{"compound": "Ti4VC5", "space_group": "I4/m", "method": "r²SCAN", "energy of formation [eV per atom]": -0.9}
{"compound": "LiNi12O13", "space_group": "R-3m", "method": "r²SCAN", "energy of formation [eV per atom]": -1.2}
{"compound": "beta-KBiSe2", "method": "r²SCAN+rVV10", "energy of formation [eV per atom]": -0.9}
{"compound": "Ba3Pb3Ti5SnO18", "space_group": "Cm", "method": "r²SCAN", "energy of formation [eV per atom]": -2.8}
{"compound": "TlTaO3", "space_group": "P41212", "method": "r²SCAN", "energy of formation [eV per atom]": -2.5}
{"compound": "hcp Hf", "space_group": "P6_3/mmc", "method": "r²SCAN", "energy of formation [eV per atom]": 0.0}
{"compound": "LaBi3Ge3Se3S9", "space_group": "R3c", "method": "r²SCAN", "energy of formation [eV per atom]": -0.7}
{"compound": "CrVO4", "space_group": "Cc", "method": "r²SCAN+U", "energy of formation [eV per atom]": -2.3}